Task: estimate the PBEsol on HSE06 geometries result for a nearest-neighbor Cu_Zn–In_Zn pair in zincite (zinc oxide) (charge +1, spin 1/2, about C1 symmetry, nucleus: O with 1 Cu at 1.91 Å and 3 Zn at 1.95 to 2.01 Å, 1.91 Å from the atom with the most spin).
Answer: isotropic hyperfine parameter a for ¹⁷O -11.8 MHz, ¹⁷O anisotropic HFCC A_aniso (A∥ = A_iso + 2A_aniso) -15.6 MHz and spin density integrated over the atom's Voronoi cell 0.095 electrons